[PBE] CrBi2S2Te2, 2D slab, in-plane strain: +4.5%, biaxial: mean distance to the nearest neighbour = 2.850 Å, height between the outermost atoms = 9.620 Å, shortest distance from Bi to its first shell of neighbours = 2.769 Å, longest distance from Bi to its first shell of neighbours = 3.100 Å
[PBE] LiGaO2 in Pna21, +1% biaxial strain in the (010) plane, other dimensions held: mean distance to the nearest neighbour = 1.909 Å, shortest distance from Li to its first shell of neighbours = 2.000 Å, longest distance from Li to its first shell of neighbours = 2.033 Å
[r²SCAN] SnO, sheet, +0.5% uniaxial strain along a shortest lattice vector: mean distance to the nearest neighbour = 2.223 Å, height between the outermost atoms = 2.354 Å, shortest distance from Sn to its first shell of neighbours = 2.223 Å, longest distance from Sn to its first shell of neighbours = 2.228 Å, transverse strain in the plane = -0.453 %
[PBEsol] fluorite-type CoSi2 in Fm-3m, -2.25% biaxial strain in the (111) plane, other dimensions held: mean distance to the nearest neighbour = 2.261 Å, shortest distance from Co to its first shell of neighbours = 2.261 Å, longest distance from Co to its first shell of neighbours = 2.281 Å